DFT results

Q: What does DFT (r2SCAN) give for Y2Cu3Zn in Cm?
A: The intrinsic resistivity at 300 K is 41 μΩ cm.

Q: What does DFT (r2SCAN) give for CaAu3Si in I4mm?
A: The intrinsic resistivity at 300 K is 34 μΩ cm.

Q: What does DFT (r2SCAN) give for V4AuC2S in P-6m2?
A: The intrinsic resistivity at 300 K is 56 μΩ cm.

Q: What does DFT-PBEsol give for W3Mo5 in C2?
A: The intrinsic resistivity at 300 K is 6 μΩ cm.

Q: What does DFT-PBEsol give for VNiSi in C2/m?
A: The intrinsic resistivity at 300 K is 45 μΩ cm.

Task: estimate the DFT-PBEsol result for HfNi2B2 in I4/mmm.
Answer: intrinsic resistivity at 300 K 13 μΩ cm

Q: What does DFT (r2SCAN) give for ScAgCuIn in F-43m?
A: The intrinsic resistivity at 300 K is 18 μΩ cm.

Q: What does DFT-PBEsol give for ZnPd5Al4 in P4/mmm (on the lattice of MgPd5Al4)?
A: The intrinsic resistivity at 300 K is 11 μΩ cm.

Task: estimate the DFT (r2SCAN) result for Sc2Rh4ZnGa in P4/mmm.
Answer: intrinsic resistivity at 300 K 9 μΩ cm

Q: What does DFT-PBEsol give for La2Si2Te in R-3m?
A: The intrinsic resistivity at 300 K is 26 μΩ cm.

Task: estimate the DFT (r2SCAN) result for BaMg in P4/mmm.
Answer: intrinsic resistivity at 300 K 29 μΩ cm

Measurements on unstrained W (Im-3m) find a resistivity of 5.51 μΩ cm (wire-table value).
Q: What does DFT (r2SCAN) give for W (uniaxial strain ∥ [110]: +1.5%)?
A: The intrinsic resistivity at 300 K is 5 μΩ cm.